DFT results

We ran WC on Ti2Ni2GeSi (space group P4mm) and found that its density of electronic states g(E) within roughly 0.2 eV on either side of the Fermi level is 0.526 states/eV per atom.